Simulation summary

DFT-HSE06 gives tetragonal Bi2Mg2RbK (No. 99) a theoretical density of 4.670 g/cc, a mean distance to the closest neighbouring atom of 3.238 Å, an average distance between Rb and its 9 nearest neighbours of 3.839 Å and an average distance between K and its 9 nearest neighbours of 3.790 Å.
optB88-vdW predicts that RuAgZnSn (F-43m) has an average DOS within approximately ±0.2 eV of the Fermi level of 0.615 states/eV per atom and an average Fermi velocity of 5.571 10⁵ m/s.
DFT-PBEsol gives hexagonal InTi4C2S (No. 187) a bulk modulus B of 160 GPa.
optB88-vdW gives cubic MgSr3N (No. 221) a cell volume per atom of 30.5 A^3/atom.
PET-OMat-S (machine-learned potential) predicts that trigonal SnPbMgS3 (No. 156) has a bulk modulus B of 58 GPa.
WC predicts that triclinic PbSnSe4O12 (No. 2) has a formation enthalpy of -0.70 eV/atom.
DFT-PBEsol gives tetragonal GaPd6Y (No. 123) a bulk modulus B of 163 GPa.
PET-OMat-S (machine-learned potential) gives ZrTiNbN3 (P312) a cell volume per atom of 11.3 A^3/atom.
OFR2 predicts that tetragonal InCd2AgSe4 (No. 121) has a cell volume per atom of 27.8 A^3/atom.
DFT-PBEsol predicts that Cs2Na2Mg4As3P (I4mm) (remark: doubtful) has a static relative permittivity of 14.2.
DFT-r2SCAN predicts that tetragonal MgNa2SiTe4 (No. 121) has a formation enthalpy of -0.75 eV/atom.
PET-OMAD-S (machine-learned potential) gives orthorhombic Al5Ru (No. 47) (remark: without LO-TO splitting) a top zone-centre optical mode of 428 1/cm.